DFT results

We ran DFT-r2SCAN on the (10-10) surface of SrMgAl4 (P6/mmm) (4.0 Å film) and found that its electron work function is 4.42 eV. We ran DFT-HSE06 on the (11-20) surface of AgAlS2 (R-3m) (12.3 Å film) and found that its calculated electronic band gap is 2.70 eV. Experimentally, bulk AgAlS2 (chalcopyrite, I-42d) has a band gap of 3.13 eV. We ran DFT-PBEsol on Ir substituting for Pt (4-fold site) in Y2Pt3CuGe4 (C222) (1 in 9) and found that its energy of substitution is 0.62 eV. When Sn5STe4 (R-3m) is calculated with PET-MAD-S 1.6 (machine-learned potential), the bulk elastic modulus is 40 GPa. We ran DFT-HSE06 on the (100) face of CuAgMg4 (I422) (16.2 Å thin film) (remark: doubtful: it includes the strain energy of another functional's geometry) and found that its surface energy is 0.98 J/m². When the neutral Se vacancy (V_Se) (site 4 of 7) in Zn2Cd6SSe7 (P3m1) (48-atom cell, μ_i = μ_i(pure element)) is calculated with r2SCAN+D3(BJ)-ATM (remark: doubtful: it includes the strain energy of another functional's geometry), the energy of formation is 2.99 eV. When Zn4Ba2SiGe3O14 (Pm) is calculated with DFT-r2SCAN, the calculated density is 4.675 g/cc, the mean nearest-neighbour distance is 1.831 Å, the unit-cell parameter a is 7.706 Å, the unit cell dimension b is 6.679 Å, the unit-cell parameter c is 7.776 Å and the lattice parameter β (conventional cell) is 116.8 °. When the (110) face of WVGeSi3 (P4mm) (4.5 Å thin film) is calculated with DFT-r2SCAN, the surface energy is 1.97 J/m².